DFT results

* Pd₂S₃ in Pmmn, no. 59: rev-vdW-DF2 energy of formation -0.28 eV/atom